Calculated properties

| crystal | symmetry | system | theory | remark | result | experiment |
|---|---|---|---|---|---|---|
| Cl1 F1 O6 P2 Te1 | P3, No. 143 | - | HSE06+D3 | doubtful: two programs disagree under rev-vdW-DF2 | hole effective mass (harmonic mean over directions) 2.517 m_e | - |
| MgO | P63mc | (11-20) surface, 6.5 Å film | DFT (PBEsol) | - | electron affinity 2.68 eV | MgO (Fm-3m): electron affinity = 0.85 eV |
| Al3 N2 P1 | I-4m2, No. 119 | Se on the P site, 1 in 9 | BEEF-vdW | - | calculated HOMO-LUMO energy gap ΔE<sub>HL</sub> 0.000 eV | - |
| Sr2Ni4GeSi | P-3m1 | (10-10) surface, 10.5 Å film | WC | doubtful | near-Fermi-level density of states (DOS, window half-width ≈ 0.2 eV) 0.677 states/eV per atom | - |
| Al1 Ga1 N1 P1 | Pmn2<sub>1</sub>, No. 31 | neutral native Al interstitial, 32-atom cell | DFT-LDA | - | calculated maximum gap around the Fermi energy 0.252 eV; calculated HOMO-LUMO energy gap ΔE<sub>HL</sub> 0.000 eV | - |
| Nb3 Pd1 Ti4 | Pmmm, No. 47 | - | r2SCAN+D3(BJ) | - | near-Fermi-level density of states (DOS, window half-width ≈ 0.4 eV) 1.389 states/eV per atom | - |
| Al1 Fe8 | I4/mmm, No. 139 | Co on the Fe site (next to 1 Al and 13 Fe), 1 in 24 | hybrid DFT (HSE06) | - | near-Fermi-level density of states (DOS, window half-width ≈ 0.4 eV) 0.367 states/eV per atom; spin polarisation of the electronic states near the Fermi level -42.78 %; total spin moment m<sub>s</sub> of the cell 66.18 Bohr magnetons; largest on-site spin moment 3.040 Bohr magnetons | - |
| tetragonal scheelite BiVO<sub>4</sub> | - | Y on the vanadium site, 25% Y | hybrid DFT (HSE06) | - | calculated HOMO-LUMO energy gap ΔE<sub>HL</sub> 2.384 eV | - |
| Sc2Pd2Sn | R-3m | neutral Sc-on-Pd antisite, 35-atom cell | hybrid DFT (HSE06) | - | near-Fermi-level density of states (DOS, window half-width ≈ 0.4 eV) 0.354 states/eV per atom | - |
| Ag1 Pd2 Sn1(110) surface | Fm-3m, No. 225 | 9.0 Å film | HSE12 | - | near-Fermi-level density of states (DOS, window half-width ≈ 0.2 eV) 0.303 states/eV per atom | - |
| As6 B1 Ga4 In1 | P-4m2, No. 115 | Sn on the In site, 1 in 4 | PET-OMAD-S (machine-learned potential) | - | ΔE<sub>sub</sub> 0.42 eV | - |
| carbon nitride imide (HC<sub>2</sub>N<sub>3</sub>) | - | (110) facet, 11.6 Å film | DFT (PBEsol) | - | electron affinity 3.60 eV | - |
| Sr4IrPd | C2/c | (001) surface, 9.6 Å film | DFT (r2SCAN) | - | near-Fermi-level density of states (DOS, window half-width ≈ 0.2 eV) 0.678 states/eV per atom | - |
| In1 Ru4 Sc5(110) surface | P4/mmm, No. 123 | 4.5 Å film | r2SCAN+D3(BJ)-ATM | - | surface formation energy 1.95 J/m2 | - |
| Bi2 Cs2 Hg1 Rb2 | R-3m, No. 166 | Sb on the Bi site, 25% Sb | DD-PBE0 | - | calculated maximum gap around the Fermi energy 1.250 eV; calculated HOMO-LUMO energy gap ΔE<sub>HL</sub> 1.250 eV | - |
| CuBi | Pmma | sheet, 1 layer | r2SCAN+D3(BJ) | - | cleavage energy E<sub>cl</sub> 0.56 J/m2 | - |
| Zr7Te | Fm-3m | neutral H interstitial, 32-atom cell, Zr-rich | BEEF-vdW | doubtful: it includes the strain energy of another functional's geometry | formation energy -0.29 eV | - |
| In2 Ru1 | P4/mmm, No. 123 | neutral Ru vacancy defect, 24-atom cell | DFT (PBEsol) | - | near-Fermi-level density of states (DOS, window half-width ≈ 0.4 eV) 0.493 states/eV per atom | - |
| Zr2Zn3In3 | Pmmm | Hf substituting for Zr, 1 in 8 | DFT (r2SCAN) | - | lattice parameter a 4.244 angstrom; lattice parameter b 4.248 angstrom; c 8.417 angstrom; ⟨d<sub>NN</sub>⟩ (dopant site, 12-fold coordination) 2.985 angstrom; lattice volume change on a per-atom basis -0.235 % | - |
| 2H-WTe<sub>2</sub> | - | - | rev-vdW-DF2 | - | volume per atom 25.5 Å^3/atom | - |
| In1 Ti5 | Amm2, No. 38 | - | r2SCAN+D3(BJ) | - | volume per atom 17.6 Å^3/atom | - |
| Fe1 O4 P1 | P-1, No. 2 | neutral O vacancy defect (site 3 of 4), 36-atom cell | PBEsol+DMFT | - | largest persistent d-electron local moment in the paramagnet 4.754 Bohr magnetons; max. instantaneous d moment 4.777 Bohr magnetons | - |
| As1 Ni2 | Fm-3m, No. 225 | Ag on the Ni site, 1 in 16 | r2SCAN+rVV10 | - | ΔE<sub>sub</sub> 1.44 eV | - |
| Ge1 Ru5 Ti4(101) surface | P4/mmm, No. 123 | 11.9 Å film | DFT (PBEsol) | - | work function Φ 3.77 eV | - |